{"formula": "Ti3W3Ru7", "sg": "No. 160", "case": "-1.2% biaxial strain in the (0001) plane", "xc": "PET-OMat-S (machine-learned potential)", "strain energy [meV/atom]": 4.335, "mean in-plane normal stress in the tension-positive convention [GPa]": -3.898}
{"formula": "orthorhombic Ta3N5", "case": "+0.8% biaxial strain in the (001) plane", "xc": "PET-OMat-S (machine-learned potential)", "strain energy [meV/atom]": 2.456, "mean in-plane normal stress in the tension-positive convention [GPa]": 3.730}
{"formula": "GeSc2Se2Te2", "sg": "No. 119", "case": "-0.8% biaxial strain in the (001) plane", "xc": "SevenNet-l3i5 (machine-learned potential)", "strain energy [meV/atom]": 1.354, "mean in-plane normal stress in the tension-positive convention [GPa]": -1.044}
{"formula": "RuNiCl6", "case": "two-dimensional crystal, +1% biaxial strain in its plane", "xc": "GGA-PBEsol", "strain energy [meV/atom]": 0.928, "average in-plane stress σ2D (+ tensile, − compressive) [N/m]": 0.582}
{"formula": "Ga3AsSb2", "sg": "Imm2", "case": "+0.5% uniaxial strain along [010]", "xc": "GGA-PBE", "strain energy [meV/atom]": 0.172, "uniaxial tensile stress (negative in compression) [GPa]": 0.410}
{"formula": "ordered In0.25Al0.75As", "sg": "No. 215", "case": "+2.25% uniaxial strain along [001], other dimensions held", "xc": "PET-OMAD-S (machine-learned potential)", "strain energy [meV/atom]": 3.430, "uniaxial tensile stress (negative in compression) [GPa]": 2.022}
{"formula": "TaNbCN", "sg": "No. 156", "case": "-1.2% uniaxial strain along [0001]", "xc": "PET-OMat-S (machine-learned potential)", "strain energy [meV/atom]": 3.372, "uniaxial tensile stress (negative in compression) [GPa]": -8.174}
{"formula": "HfVO4", "sg": "No. 113", "case": "+1% biaxial strain in the (001) plane", "xc": "MACE-MPA-0 (machine-learned potential)", "strain energy [meV/atom]": 2.319, "mean in-plane normal stress in the tension-positive convention [GPa]": 1.315}